First-principles data

surface reaction TiF4* + H* → TiF3* + HF* on an Si/Ti-terminated C54-TiSi2(131) slab in the a < b < c axis setting by rev-vdW-DF2 (remark: this method puts whole depositions too far uphill) => surface reaction energy ΔE, each adsorbate in its own cell 0.57 eV
interstitial O near the interface of HfO2 on GaN(0001), 3.3 Å into the GaN from interface 1, the Ga face, (0001), of GaN against HfO2, bonded to 4 Ga at charge +2, bonded to 2 Ga + 1 N at charge 0 by hybrid DFT (HSE06) (remark: one site in one model; includes a wider rearrangement of the stack; the defect moves or rebonds away from this site; this method missed its lab check) => +1/0 trap level above the valence band edge of amorphous HfO2 2.55 eV, energy from the +1/0 transition level up to the amorphous HfO2 CBM 3.00 eV
W2C [P-31m], Ta on W's site, rich limits set by the pure elements or spontaneous vacancies, ignoring other compounds by PBEsol on r2SCAN geometries (remark: not checked against measurements) => dissolution energy of Ta from bulk Ta (W-rich) -1.05 eV, dissolution energy of Ta from bulk Ta (C-rich) -1.15 eV
B-tantala, Co on the Ta site (Co_Ta) by hybrid DFT (HSE06) => Co–O nearest-neighbour bond length for charge +6 1.75 Å, off-center displacement of Co (charge state +6) 1.07 Å, Co–O nearest-neighbour bond length for charge +4 1.73 Å, off-center displacement of Co (charge state +4) 0.79 Å, Co–O nearest-neighbour bond length for charge -1 1.82 Å, off-center displacement of Co (charge state -1) 0.07 Å
a-Ga2O3, O atom (bonded to 3 Ga; to 4 Ga without the defect; 3.60 Å from the defect) at an O vacancy (charge 0; the missing O was bonded to 4 Ga; nearest metals Ga at 2.0 Å, Ga at 2.1 Å, Ga at 2.3 Å, Ga at 2.3 Å and Ga at 3.1 Å) by HSE06 on r2SCAN geometries (remark: such values missed their lab check; a learned potential made the glass) => ¹⁷O quadrupolar coupling constant C_Q 5.13 MHz
reactant complex of the gas-phase abstraction Pt(CH3)2(cod) + F → Pt(CH2)(CH3)(cod) + HF, doublet; cod: 1,5-cyclooctadiene by ωB97X-D3(BJ) => entropy change from the isolated reactants at 298 K and 1 bar -120.5 J/(mol K), Pt···F separation in the additional bonding contact between the reactants 2.00 Å, Mayer bond order of the additional Pt–F bond between the two reactants 0.66, Hirshfeld charge of the first reactant fragment 0.39 e, integrated spin density on the atoms of reactant 1 0.94
(10-14) MnCl2, reaction Mn(OiPr)* + Cl* → Mn vacancy + MnCl(OiPr)(g) at a top Mn atom (originally bonded to 5 Cl), simulation cell with a 1.58 nm² cross-section parallel to the surface by HSE06-D3(BJ)//r2SCAN+rVV10 (remark: not checked against measurements) => energy required for desorption of the etch product 3.30 eV
zinc blende indium(III) phosphide [F-43m, No. 216], Mg–P complex (Mg_In–P_In), ground-state structure at each charge state q by DFT (r2SCAN) => ΔV_rel (q = +1, EF = EV) -17.8 Å³, relaxation volume (charge state +1, electron reservoir at the CBM) -4.1 Å³, biaxial strain coefficient of the defect formation energy ((001) plane, tensile positive), lowest value over all orientations, charge state +1, Fermi energy at the valence-band edge 59 meV/%, biaxial strain coefficient of the defect formation energy ((001) plane, tensile positive), highest value over all orientations, charge state +1, Fermi energy at the valence-band edge 74 meV/%, strain derivative of the defect formation energy for uniaxial stress along [110] (tensile strain positive), charge state +1, EF at the VBM, minimum over defect orientations 26 meV/%, max ∂E_form/∂ε for [110] uniaxial stress, tension positive, maximum taken over orientations, charge state q = +1, εF = VBM 37 meV/%